Simulation summary

r2SCAN meta-GGA gives PmAu5Zn in P42/mmc a density of 14.83 g/cm³ and a states at Fermi level of 0.363 per eV per atom.